Task: estimate the r2SCAN result for hexagonal diamond elemental tin (remark: doubtful).
Answer: electronic density of states near the Fermi level (within about 0.2 eV) 0.024 states/eV per atom

Task: estimate the r2SCAN result for In$_{2}$GaAs$_{3}$ (Imm2) (fixed In$_{2}$GaP$_{3}$ cell).
Answer: calculated electronic band gap 0.87 eV